Computed values

crystal & system & method & remark & result \\
\hline
N$_{2}$H$_{4}$* → 2 NH$_{2}$* on acac-precovered Rh(211) (1.7 acac/nm²) & 1.78 nm² cell, acac: acetylacetonate & harmonic transition-state theory on r2SCAN+rVV10//rev-vdW-DF2 & the same calculation in rev-vdW-DF2 missed its lab check on clean surfaces' barriers; the slab's lower magnetic state isn't used & lg(k$_{fwd}$/s⁻¹) at 200 °C 8.9; lg(k$_{fwd}$/s⁻¹) at 300 °C 9.8; lg(k$_{fwd}$/s⁻¹) at 400 °C 10.5; log10 of the site-normalized backward rate constant in s⁻¹ at unit coverages, 300 °C -9.5 \\
loss of one Br atom from adsorbed MoBr$_{4}$ to the Mo(110) surface, leaving MoBr$_{3}$* and Br*, at an oxygen precoverage of 10.7 atoms per nm² & 1.12 nm² cell & harmonic transition-state theory on optB88-vdW//rev-vdW-DF2 & the same calculation in rev-vdW-DF2 missed its lab check on clean surfaces' barriers; a bond is so stretched that an adsorbate may be little more than its pieces; the layer rearranges into a higher form than its reference, and a lower one may exist; it may split as it lands; the layer has a lower arrangement that the search missed; may be too fast, as any rise to the separated fragments isn't counted & lg(k$_{fwd}$/s⁻¹) at 200 °C 12.2; lg(k$_{fwd}$/s⁻¹) at 300 °C 12.3; lg(k$_{fwd}$/s⁻¹) at 400 °C 12.4 \\